DFT results

orthorhombic ordered Si₁.₅Ge₀.₅C (#21), external pressure of 6 GPa | r2SCAN | cell volume per atom: 12.8 Å³/atom
Co (Pm-3n) | PET-OMat-S (machine-learned potential) | G_Hill: 50.55 GPa | E_VRH: 139.0 GPa | c11: 348.5 GPa | c12: 104.1 GPa | c44: 25.29 GPa | ν_VRH: 0.375 [measured: Co (P63/mmc): shear modulus = 80 GPa (298 K); Co (phase not stated): Poisson's ratio = 0.31 (polycrystal, derived from measured elastic moduli); Co (α (hcp), P63/mmc): Young's modulus = 210 GPa]
monoclinic ordered In₁.₅Al₀.₅NAs (#6) | PET-MAD-S 1.6 (machine-learned potential) | formation energy from the elements: -0.19 eV atom⁻¹
tetragonal MnCo₂Ga₃ intermetallic (#123) | rSCAN (remark: doubtful: it includes the strain energy of another functional's geometry) | formation energy from the elements: -0.19 eV atom⁻¹
rhombohedral TaNb₂W₄Cu intermetallic (#166) | PBEsol | B0: 247 GPa
orthorhombic HfMnCoPt intermetallic (#47), (001)-plane biaxial strain: +0.5% | r²SCAN-L | DOS near EF (about ±0.2 eV): 0.480 states/eV per atom | mean magnitude of the group velocity on the Fermi surface: 3.914 10⁵ m/s | spin polarisation of the electronic states near the Fermi level: -80.85 % | maximum local spin moment: 3.282 μ_B
orthorhombic ordered Ge₀.₅Si₃.₅C (#44) | PET-OMat-S (machine-learned potential) | θD from the mean sound velocity: 626.8 K
rhombohedral Pb₇S₅Se₂ (#166) | PBEsol | theoretical energy band gap: 0.18 eV
WTiTe4 (Cm) | HSE06 | DOS near EF (about ±0.2 eV): 0.472 states/eV per atom
HfMoTa2Si4 (Pmmm) | PBEsol | cell volume per atom: 15.5 Å³/atom
Ag2HgSnSe4 (Pmn21), +2% uniaxial strain along [010] | r2SCAN | elastic strain energy: 1.221 meV atom⁻¹ | applied uniaxial stress (σ > 0 for tension): 0.719 GPa
Rh8Co (I4/mmm), at 8 GPa | TM | DOS near EF (about ±0.2 eV): 1.348 states/eV per atom | spin polarisation of the electronic states near the Fermi level: 11.16 % | maximum local spin moment: 1.383 μ_B
MgSiO₃ post-perovskite | HSE06 | theoretical smallest direct gap: 7.038 eV [measured: MgSiO3 (enstatite, Pbca): band gap = 8.8 eV (300 K, normal-incidence specular reflectance)]
Ba2AgAuIn (Imm2) | SCAN+rVV10 | DOS near EF (about ±0.4 eV): 0.590 states/eV per atom
tetragonal ZrNbSi₂Bi₂ (#99), +2.4% strain along [001], no Poisson relaxation | PBEsol | elastic strain energy: 5.957 meV atom⁻¹ | applied uniaxial stress (σ > 0 for tension): 3.970 GPa
Pb2SeTe, sheet | HSE12 | E_vac − E_CBM: 3.22 eV
Ga5Al3As8 (R3m) | r2SCAN | directionally averaged hole effective mass (harmonic mean): 0.193 mₑ
rhombohedral Y₆WO₁₂ (yttrium tungsten oxide) (#148), external pressure of 12 GPa | HSE06+BSE | exciton binding energy (lowest direct state): 0.742 eV | excitation energy of the lowest-lying bright excitonic state: 3.911 eV | optical reflectance for 589 nm light: 13.80 % | refractive index n (λ = 589 nm): 2.182
CO2 (P42/mnm), at 2 GPa | r²SCAN+rVV10 | theoretical smallest direct gap: 7.946 eV
trigonal Ca₂AsI (#156), [0001]–[11̄00] shear strain: +1.12% | r²SCAN+SOC (remark: doubtful) | directionally averaged hole effective mass (harmonic mean): 1.058 mₑ
NiGe2 (C2/m), +1.5% uniaxial strain along [100] | PET-OMat-S (machine-learned potential) | elastic strain energy: 1.012 meV atom⁻¹ | applied uniaxial stress (σ > 0 for tension): 1.209 GPa
LaVNO (P4/mmm) | mTASK | net spin moment: 0.00 Bohr magnetons per atom
Ag2Al2STe3 (P1), P1 order with 50% unlike pairs | HSE06 | total energy with respect to the C2-ordered phase: 0.007 meV atom⁻¹
hexagonal ordered ZrSb₀.₅P₀.₅ (#194) | N12 | DOS near EF (about ±0.2 eV): 0.233 states/eV per atom